CH4(ads) → CH3(ads) + H(ads) on Ru(0001) at a CH precoverage of 13.8 nm⁻², 1.02 nm² of surface per periodic cell by r2SCAN+rVV10//rev-vdW-DF2 (remark: not checked against measurements) → energy change of the surface reaction, each species adsorbed on its own 1.55 eV
reaction Ti(CH3CH(CH3)O)* + H* → Ti* + CH3CH(CH3)OH* on Si-terminated C54-TiSi2(111) by rev-vdW-DF2 (remark: this method puts whole depositions too far uphill) → energy change of the surface reaction, each species adsorbed on its own 1.78 eV
the reaction BH2F* → BH2* + F* on W(110) by RPBE//rev-vdW-DF2 (remark: not checked against measurements) → energy change of the surface reaction, each species adsorbed on its own -0.10 eV
mono-F-terminated Si(100)-(2×1) (one F bonded to each dimer atom), etch step (*Si)2(*SiF)GeF + F2(g) → (*Si)2GeF2 + *SiF2 (F2 breaking the Ge-Si dimer bond; Ge in place of the reacting Si atom), simulation cell with a 1.18 nm² cross-section parallel to the surface by r2SCAN+rVV10 (remark: not checked against measurements) → product energy with respect to the separated reactants -7.67 eV